First-principles data

With r²SCAN, we obtain for MoCrAl4 in Pmmm, orthorhombic a modulus of rigidity (G) of 68 GPa and an E of 170 GPa.